[PET-OMat-S (machine-learned potential)] monoclinic CaYIr2Ga (No. 5), neutral Ga monovacancy, 35-atom cell, from the pure elements: formation enthalpy = 2.78 eV
[HLE16] monoclinic CsCl2 (No. 12), (010) facet, 9.4 Å film: ionisation energy = 7.38 eV
[HISS] tetragonal SnGeO4 (No. 109), (100) facet, 9.8 Å film: ionisation energy = 9.02 eV
[GGA-PBEsol] Ag3SeF2 (Immm): volume = 16.3 Å^3/atom
[r2SCAN meta-GGA] trigonal La2RhPtP2 (No. 156), neutral Rh monovacancy, 54-atom cell, from the pure elements: formation enthalpy = 1.04 eV
[GGA-PBEsol] IrInO4 (I41md): electronic density of states near the Fermi level (within about 0.4 eV) = 0.560 states/eV per atom
[r2SCAN meta-GGA] La2Ir4RhGe3 (P-4m2), neutral La-on-Ir antisite (site 3 of 3), 30-atom cell: electronic density of states near the Fermi level (within about 0.4 eV) = 0.537 states/eV per atom
[r2SCAN meta-GGA] tetragonal NbWO4 (No. 109), (110) facet, 4.9 Å film: surface energy = 1.49 J m⁻²
[r2SCAN+SOC] Ag3Al5 (P2/m), neutral Al interstitial, 32-atom cell: electronic density of states near the Fermi level (within about 0.4 eV) = 0.275 states/eV per atom
[optB88-vdW] B2 IrAl (No. 221), W-for-Ir substitution, 1 in 16 (remark: doubtful: a missing or small moment may come from starting with too little spin, or none): electronic density of states near the Fermi level (within about 0.4 eV) = 0.266 states/eV per atom
[GGA-PBEsol] triclinic MnBiVO5 (No. 1), Ti-for-vanadium substitution, 1 in 4: net spin magnetisation per cell = 1 μ_B, maximum atom-resolved spin moment = 3.985 μ_B
[GGA-PBEsol] monoclinic MgGeNb2O8 (No. 8), Mo-for-Nb substitution (site 2 of 2), 1 in 8: net spin magnetisation per cell = 1 μ_B
[PBEsol+D3(BJ)] monoclinic Ba2SiO2S2 (No. 11), As-for-S substitution (5-fold site), 1 in 8 (remark: doubtful: it includes the strain energy of another functional's geometry): energy of substitution = 3.59 eV
[r2SCAN meta-GGA] cubic TiNbMnRu (No. 216), (110) facet, 6.5 Å film (remark: doubtful): electronic density of states near the Fermi level (within about 0.2 eV) = 0.788 states/eV per atom, near-E_F spin polarization = -26.51 %, maximum atom-resolved spin moment = 3.619 μ_B
[r2SCAN meta-GGA] NiS2 (nickel disulfide), two-dimensional (2D) nanosheet: unit-cell edge length a = 5.177 Å, b lattice parameter = 5.298 Å, thickness between the outermost atoms = 1.152 Å
[rVV10] monoclinic TaMnTe2 (No. 14): formation energy = -0.17 eV per atom